Simulation summary

According to r2SCAN, Σ3 (111)[1-10] symmetric tilt grain boundary of CsCl-structured RuAl with substitutional Zn on Al sites (3.24 solute atoms per nm²) has a minimum Zn-Ru distance of 2.63 Å, a minimum Zn-Al distance of 3.10 Å, a Bader partial charge on the Zn solute of 0.36 e and a grain boundary expansion relative to the clean boundary, measured along the boundary normal of 0.00 Å.